DFT results

## BaSr2Si3O9 (No. 2)
DFT (r2SCAN) results
wavenumber ν̃ of the most intense IR line: 974 cm⁻¹
integrated molar absorption coefficient of the strongest IR band: 1066 km/mol
ΣI_IR: 9171 km/mol
highest polar LO phonon frequency: 1093 cm⁻¹

## SiSe2 (No. 122)
r2SCAN+rVV10 and r2SCAN results
wavenumber ν̃ of the most intense IR line: 391 cm⁻¹
integrated molar absorption coefficient of the strongest IR band: 608 km/mol
ΣI_IR: 1075 km/mol
highest polar LO phonon frequency: 467 cm⁻¹

## Y3TaO7 (No. 2)
DFT (r2SCAN) results
wavenumber ν̃ of the most intense IR line: 335 cm⁻¹
integrated molar absorption coefficient of the strongest IR band: 1094 km/mol
ΣI_IR: 12301 km/mol
highest polar LO phonon frequency: 764 cm⁻¹

## GdBiO3 (No. 8)
r2SCAN and HSE06 results
wavenumber ν̃ of the most intense IR line: 353 cm⁻¹
integrated molar absorption coefficient of the strongest IR band: 820 km/mol
ΣI_IR: 4066 km/mol
highest polar LO phonon frequency: 632 cm⁻¹

## TbFeO3 (No. 62)
PBEsol+U results
wavenumber ν̃ of the most intense IR line: 309 cm⁻¹
integrated molar absorption coefficient of the strongest IR band: 962 km/mol
ΣI_IR: 5198 km/mol
highest polar LO phonon frequency: 618 cm⁻¹

## Sr3Cu2Sc2O5S2 (I4/mmm)
DFT (r2SCAN) results
wavenumber ν̃ of the most intense IR line: 545 cm⁻¹
integrated molar absorption coefficient of the strongest IR band: 2937 km/mol
ΣI_IR: 11257 km/mol
highest polar LO phonon frequency: 805 cm⁻¹

## anatase HfO2 (No. 141)
DFT (r2SCAN) results
wavenumber ν̃ of the most intense IR line: 481 cm⁻¹
integrated molar absorption coefficient of the strongest IR band: 2008 km/mol
ΣI_IR: 3387 km/mol
highest polar LO phonon frequency: 772 cm⁻¹

## CrCl2 (No. 58)
r2SCAN+U and HSE06 results
wavenumber ν̃ of the most intense IR line: 303 cm⁻¹
integrated molar absorption coefficient of the strongest IR band: 216 km/mol
ΣI_IR: 403 km/mol
highest polar LO phonon frequency: 367 cm⁻¹

## Ba2CaSe3 (P-3m1)
r2SCAN+rVV10 and r2SCAN results
wavenumber ν̃ of the most intense IR line: 150 cm⁻¹
integrated molar absorption coefficient of the strongest IR band: 596 km/mol
ΣI_IR: 1377 km/mol
highest polar LO phonon frequency: 233 cm⁻¹

## Bi3(Se2O5)(SeO3)3F (No. 4)
DFT (r2SCAN) results
wavenumber ν̃ of the most intense IR line: 622 cm⁻¹
integrated molar absorption coefficient of the strongest IR band: 1683 km/mol
ΣI_IR: 18234 km/mol
highest polar LO phonon frequency: 868 cm⁻¹

## FeSe2 (Pa-3)
DFT (r2SCAN) results
wavenumber ν̃ of the most intense IR line: 309 cm⁻¹
integrated molar absorption coefficient of the strongest IR band: 886 km/mol
ΣI_IR: 1065 km/mol
highest polar LO phonon frequency: 339 cm⁻¹

## NaSCN (Pnma)
DFT (r2SCAN) results
wavenumber ν̃ of the most intense IR line: 2112 cm⁻¹
integrated molar absorption coefficient of the strongest IR band: 521 km/mol
ΣI_IR: 1112 km/mol
highest polar LO phonon frequency: 2139 cm⁻¹

## Zn4P6ON12 (No. 217)
DFT (r2SCAN) results
wavenumber ν̃ of the most intense IR line: 1028 cm⁻¹
integrated molar absorption coefficient of the strongest IR band: 11621 km/mol
ΣI_IR: 26772 km/mol
highest polar LO phonon frequency: 1156 cm⁻¹

## YZnF5 (C2/c)
DFT (r2SCAN) results
wavenumber ν̃ of the most intense IR line: 490 cm⁻¹
integrated molar absorption coefficient of the strongest IR band: 566 km/mol
ΣI_IR: 1972 km/mol
highest polar LO phonon frequency: 621 cm⁻¹

## Al17O21N3 (P1)
DFT (r2SCAN) results
wavenumber ν̃ of the most intense IR line: 491 cm⁻¹
integrated molar absorption coefficient of the strongest IR band: 2121 km/mol
ΣI_IR: 34337 km/mol
highest polar LO phonon frequency: 984 cm⁻¹

## LiGaRh4O8 (F-43m)
DFT (r2SCAN) results
wavenumber ν̃ of the most intense IR line: 496 cm⁻¹
integrated molar absorption coefficient of the strongest IR band: 3180 km/mol
ΣI_IR: 7481 km/mol
highest polar LO phonon frequency: 637 cm⁻¹

## RbTbZnTe3 (No. 63)
r2SCAN+rVV10 and r2SCAN results
wavenumber ν̃ of the most intense IR line: 106 cm⁻¹
integrated molar absorption coefficient of the strongest IR band: 247 km/mol
ΣI_IR: 818 km/mol
highest polar LO phonon frequency: 196 cm⁻¹

## BaTbAgS3 (No. 12)
r2SCAN+rVV10 and r2SCAN results
wavenumber ν̃ of the most intense IR line: 176 cm⁻¹
integrated molar absorption coefficient of the strongest IR band: 529 km/mol
ΣI_IR: 2361 km/mol
highest polar LO phonon frequency: 303 cm⁻¹

## škáchaite (CaCo(CO3)2)
r2SCAN+U and HSE06 results
wavenumber ν̃ of the most intense IR line: 1408 cm⁻¹
integrated molar absorption coefficient of the strongest IR band: 6157 km/mol
ΣI_IR: 7852 km/mol
highest polar LO phonon frequency: 1571 cm⁻¹

## YInSe3 (No. 156)
r2SCAN+rVV10 and r2SCAN results
wavenumber ν̃ of the most intense IR line: 176 cm⁻¹
integrated molar absorption coefficient of the strongest IR band: 739 km/mol
ΣI_IR: 1162 km/mol
highest polar LO phonon frequency: 266 cm⁻¹

## AgGaO2 (No. 122)
DFT (r2SCAN) results
wavenumber ν̃ of the most intense IR line: 458 cm⁻¹
integrated molar absorption coefficient of the strongest IR band: 751 km/mol
ΣI_IR: 2087 km/mol
highest polar LO phonon frequency: 730 cm⁻¹

## NaAlTe2 (No. 140)
r2SCAN+rVV10 and r2SCAN results
wavenumber ν̃ of the most intense IR line: 287 cm⁻¹
integrated molar absorption coefficient of the strongest IR band: 492 km/mol
ΣI_IR: 1146 km/mol
highest polar LO phonon frequency: 334 cm⁻¹

## Tl2PbZrS4 (No. 15)
r2SCAN+rVV10 and r2SCAN results
wavenumber ν̃ of the most intense IR line: 249 cm⁻¹
integrated molar absorption coefficient of the strongest IR band: 831 km/mol
ΣI_IR: 5604 km/mol
highest polar LO phonon frequency: 317 cm⁻¹

## Mg2ZnP2 (No. 156)
DFT (r2SCAN) results
wavenumber ν̃ of the most intense IR line: 235 cm⁻¹
integrated molar absorption coefficient of the strongest IR band: 753 km/mol
ΣI_IR: 3314 km/mol
highest polar LO phonon frequency: 408 cm⁻¹